DFT results

| crystal | symmetry | case | functional | remark | result |
|---|---|---|---|---|---|
| GaAgHf2 | Fm-3m | - | r2SCAN+rVV10 | - | E_form -0.20 eV atom⁻¹ |
| GaInMg4P2N8 | Pm | - | mBEEF | - | effective mass of electrons 0.31 m_e |
| AlGa3In3Sb7 | R3m | - | r²SCAN | - | volume per atom 31.6 Å³/atom |
| RhPt2Zn | Cmmm | - | PBEsol | - | K0 250 GPa |
| Hg2ZnCdSTe3 | Amm2 | -0.8% biaxial strain in the (001) plane | HSE06 | - | volume per atom 31.0 Å³/atom |
| KCsSe6At2 | R3 | - | PBEsol | doubtful | ⟨ε∞⟩ 6.125; orientationally averaged refractive index in the long-wavelength limit 2.475 |
| CoNiTa4 | I422 | +1% uniaxial strain along [001] | PBEsol | - | volume per atom 15.2 Å³/atom |
| Rh5Nb | Cmmm | +1.2% biaxial strain in the (001) plane | r2SCAN+SOC | - | density of states within about 0.2 eV of the Fermi energy 0.788 states/eV per atom; strain energy Es 5.517 meV per atom; mean in-plane stress (negative in compression) 4.912 GPa |